Computed values

Task: estimate the HSE result for tetragonal LaRu12 (I4/mmm).
Answer: calculated band-gap energy 0.00 eV

Q: What does RS-DDH give for BiGaCl6 (R-3) (on the lattice of BiAlCl6)?
A: The calculated direct band gap is 4.281 eV.

Task: estimate the HSE result for monoclinic V5Pd (C2/m) ((001) plane strained biaxially by -0.75%).
Answer: N(E) within ~0.2 eV of EF 0.543 states/eV per atom, strain energy Es 1.329 meV/atom and mean in-plane stress σ∥ (positive = tensile) -2.399 GPa

Q: What does MACE-MPA-0 (machine-learned potential) give for monoclinic Fe3MnNi8 (C2/m)?
A: The V/N is 11.3 Å^3/atom.

Task: estimate the GGA-PBEsol result for orthorhombic Cd2CoHgTe4 (Pmm2) (remark: doubtful: it relaxed to a cell whose proportions differ from the given one's by over 8%).
Answer: formation energy per atom -0.12 eV atom⁻¹

Q: What does MS-B86bl give for trigonal Ga6P2AsSb3 (P3m1) (ε_biax = +2% in the (0001) plane, all other strains zero)?
A: The strain energy Es is 9.938 meV/atom and the mean in-plane stress σ∥ (positive = tensile) is 2.922 GPa.

Q: What does MACE-MPA-0 (machine-learned potential) give for tetragonal Ir3Au (I4/mmm)?
A: The shear modulus (VRH average) is 121.0 GPa, the Young's modulus (Voigt–Reuss–Hill average) is 320.2 GPa, the elastic modulus C11 is 420.5 GPa, the elastic modulus C12 is 237.6 GPa, the elastic modulus C13 is 242.2 GPa and the elastic modulus C33 is 432.8 GPa.

Q: What does SOGGA give for rhombohedral In3Al2P2Sb3 (R3m)?
A: The formation energy per atom is -0.07 eV atom⁻¹.